Simulation summary

Within GFN1-xTB (tight binding), WSSe (#187) (remark: doubtful: it relaxed to a cell whose proportions differ from the given one's by over 8%) is found to have an electron band mass of 0.58 m0.
Within r²SCAN, MgCu2SnS4 (#111) is found to have an electron band mass of 0.29 m0.
Within DFT-LDA, Cs2InCl5 (#123) (-0.5% uniaxial strain along [100]) (remark: doubtful: the pseudopotential, basis or grid may have caused an error) is found to have an electron band mass of 1.02 m0.
Within r²SCAN, ordered In0.5Al0.5WO4 (#164) (remark: doubtful) is found to have an electron band mass of 2.49 m0.